Compound & Space group & Theory & Remark & Computed bandgap energy [eV] \\
\hline
Ba$_{2}$SmInS$_{5}$ & No. 36 & HSE & 4f levels left out & 2.62 \\
C$_{18}$H$_{15}$IO & No. 4 & r2SCAN+rVV10 & - & 3.89 \\